Simulation summary

Q: What does r²SCAN give for substitutional vanadium on the Ga site in zinc-blende GaAs (F-43m)?
A: The distance from the V atom to its nearest neighbour, As (charge 0) is 2.46 Å, the displacement of the V atom from the lattice site (charge 0) is 0.08 Å, the distance from the V atom to its nearest neighbour, As (charge -1) is 2.47 Å and the displacement of the V atom from the lattice site (charge -1) is 0.08 Å.